Calculated properties

[PBE+D3(BJ)] 2H-WSSe [P63mc]: a = 3.215 Å, lattice parameter c = 12.44 Å, ρ_calc = 8.796 g/cm³, mean nearest-neighbour (NN) spacing = 2.451 Å, shortest S–neighbor distance in the first coordination shell = 2.412 Å, distance from S to its farthest first-shell neighbor = 2.412 Å